Computed values

Task: estimate the r2SCAN+rVV10 result for a free-standing (111) film of 5 cation layers cut from cubic P-43m ZrO2 (at -1.5% biaxial strain, bare, held to its symmetry) (remark: not checked against measurements; keeps its phase only while its symmetry is held; the k-mesh can miss a band edge).
Answer: surface ionization energy at the positive end of the polarization 7.18 eV, IP (P⁻ surface) 7.25 eV, EA (positive polar face) 2.96 eV, Eea (negatively polarised face) 3.03 eV and calculated energy band gap (counting any surface states) 4.22 eV

Q: What does HSE06 on r2SCAN+rVV10 geometries give for a free-standing HfO2 slab (parent phase: monoclinic P21/c, orientation: (-101), cation layers: 6) (clean surface) (remark: not checked against measurements; the k-mesh can miss a band edge)?
A: The ionization energy averaged over both surfaces is 7.49 eV, the electron affinity averaged over both surfaces is 1.55 eV and the calculated energy band gap (counting any surface states) is 5.94 eV.